LDA gives polar orthorhombic (Pca21) HfO$_{2}$ with Gd on 3.12% of the cation sites and Nb on 3.12% of the cation sites (stress-free, one quasi-random Hf30GdNbO64 cell, lowest unconstrained path found for polarization reversal in 32 formula units) (remark: not checked against measurements) a switching barrier of 57.2 meV per formula unit.

RPBE//rev-vdW-DF2 predicts that the Ni(111) surface reaction Cp → cyclo[CCHCHCHCH] + H (all species adsorbed) has an activation barrier from the adsorbed reactant of 1.28 eV.

LAK on r2SCAN geometries predicts that an In atom (bonded to 6 O; 3.46 Å from the defect) at an O vacancy holding one H (charge -1; as H on metal; the missing O was bonded to 3 In; nearest metals In at 1.6 Å, In at 2.1 Å, Ga at 3.1 Å, In at 3.5 Å and In at 3.6 Å) in amorphous In-Ga-O with In:Ga = 1:1 (remark: such values missed their lab check, which had only other elements; a learned potential made the glass; it may ionize in a larger cell; metals trap two of the electrons, and in HSE06 such forms are almost never as stable as charge +1) has a quadrupole coupling C_Q of ¹¹⁵In of -353 MHz.

RPBE gives Ni-site Mn ($\mathrm{Mn_{Ni}}$) in fluorite-type NiSi$_{2}$ (remark: not checked against measurements) a relaxation volume of -5.2 Å³, a slope of the formation energy with tensile biaxial strain in the (001) plane of 26 meV/% and a slope of the formation energy with tensile strain under uniaxial stress along [100] of 8 meV/%.

HISS gives a vacancy of In in bixbyite In2O3 (Ia-3) (on the In site with 6 O neighbours at a mean 2.19 Å, net spin 2 μB at charge +1 and 1 μB at charge 0) (remark: the same atoms are lower as another defect; the host also self-traps holes; from an extrapolated curve; such barriers missed their lab check, and real ones can be far lower) a classical capture barrier from the configuration-coordinate curves (hole capture at charge 0) of 0.01 eV.

r2SCAN molecular dynamics predicts that a recoiling O atom in HfO2 (monoclinic baddeleyite structure, axes a < b < c, β = 99°, bonded to 4 Hf, 192-atom cell at 0 K, kicked about 3° off [010], 48° from pointing at a bonded neighbour, on a line that passes 0.4 Å from the O atom 2.7 Å ahead) (remark: this method missed its lab check in oxides; may be off, as a trajectory didn't conserve energy well; from the kinematics of one head-on collision with a free atom) has a minimum H ion energy to give the threshold recoil (for any lasting damage) of 106 eV, a minimum He ion energy to give the threshold recoil (for any lasting damage) of 37.0 eV, a minimum B ion energy to give the threshold recoil (for any lasting damage) of 24.6 eV, a minimum F ion energy to give the threshold recoil (for any lasting damage) of 23.9 eV, a minimum Ar ion energy to give the threshold recoil (for any lasting damage) of 29.0 eV and a minimum As ion energy to give the threshold recoil (for any lasting damage) of 40.9 eV.

r2SCAN with half a core hole gives an O atom (neighbours Ga at 1.87 Å (which has 4 O), Zn at 1.90 Å (4 O), Zn at 1.96 Å (4 O), Zn at 1.98 Å (4 O)) in amorphous In-Ga-Zn oxide (In:Ga:Zn = 1:3:2) (defect-free, quenched sample 1, 1 eV broadening, energy scale calibrated to ZnO's measured peak) (remark: not checked against measurements; a learned potential made the glass) a peak cross-section of the O K-edge absorption (1st of 2 peaks) of 1.35 Mb and a peak cross-section of the O K-edge absorption (2nd of 2 peaks) of 0.88 Mb.

DD-r2SCAN predicts that Hf-site Cu ($\mathrm{Cu_{Hf}}$) in HfZrO$_{4}$ (Pc) (net spin 3 μB at charge +2 and 4 μB at charge +1, in a metastable form at charge +2) (remark: the same atoms are lower as another defect; may be a broken-symmetry spin state; one charge is never the lowest (negative U); the spin is unsure; such values missed their lab check) has a vertical emission energy if radiative (electron capture at charge +2) of 4.24 eV.